Calculated properties

## Li₂SeO₄·H₂O [P1]
DFT (r2SCAN) results
remark: without LO-TO splitting
highest optical phonon frequency at Γ: 3712 cm⁻¹

## A15 Mo₃Ge
DFT (r2SCAN) results
volume per atom: 15 Å^3/atom

## Zn₃In₂O₆ [R3m]
r2SCAN, of the electrons alone, at long wavelengths results
optical index n: 2.113
linear birefringence: 0.019

## Cs₆S₃Br₇ [P2]
r2SCAN+rVV10 with independent particles and HSE06's gap results
independent-particle electronic dielectric constant: 3.53
Abbe no.: 10.8
polarization-dependent absorption edge shift: 0.37 eV
theoretical maximum solar cell efficiency for a film 500 nm thick: 2.3 %
absorption coefficient at 589 nm: 0.00 per μm

## Li₂CrO₂F [P6₃/mmc]
r2SCAN+U results
crystallographic density Dx: 3.76 g cm⁻³
E_compound − E_competing phases: 22 meV/atom

## LiSr₂PdH₆ [P4/mmm], NM calculation
DFT (r2SCAN) results
volume per atom: 11 Å^3/atom

## 2D layered perovskite Cs₃Sb₂I₉
r2SCAN+rVV10, averaged at 300 K results
mean hole effective mass mh*: 0.84 mₑ

## FeSi₂ [P4/mmm]
DFT (r2SCAN) results
computed band gap Eg: 0.0 eV
lab value: FeSi2 (β, orthorhombic, Cmce): band gap = 0.87 eV (298 K, direct)

## Li₂CeN₂ [P-3m1]
r2SCAN+rVV10 results
volume per atom: 12 Å^3/atom

## Ba₄PdHg₃ [Im-3m]
r2SCAN+rVV10 results
crystallographic density Dx: 7.86 g cm⁻³
E_compound − E_competing phases: 54 meV/atom
cohesive energy: 2.49 eV per atom
density of states at the Fermi energy: 0.76 per eV per atom

## La₂RuAlSi [Imm2]
DFT (r2SCAN) results
volume per atom: 22 Å^3/atom

## rock-salt CsCl(100)
r2SCAN+rVV10 results
ionization energy: 6.1 eV
lab value: CsCl (Pm-3m): ionisation energy = 7.71 eV (photoelectric threshold)